DFT results

* NbWCN (Pmn2_1): PET-MAD-S 1.6 (machine-learned potential) ΔHf -0.64 eV atom⁻¹
* copper silver sulfide (Cmcm): PET-OMat-S (machine-learned potential) ΔHf -0.11 eV atom⁻¹
* NbTi2SnO8 (Imm2): SevenNet-0 (machine-learned potential) ΔHf -2.55 eV atom⁻¹
* wurtzite mercuric telluride: r2SCAN meta-GGA ΔHf -0.19 eV atom⁻¹; vs expt.: HgTe (cubic, F-43m): formation enthalpy -32.2 kJ/mol (298 K)